DFT results

Crystal  Symmetry  Theory  Calculated E_gap [eV]
CsI2Rb  P4/mmm  r2SCAN+D4  4.3